Simulation summary

Compound; Space group; Theory; Near-Fermi-level density of states (DOS, window half-width ≈ 0.4 eV) [states/eV per atom]
In9Sn2Bi; P4/mmm; r2SCAN+D3(BJ)-ATM; 0.479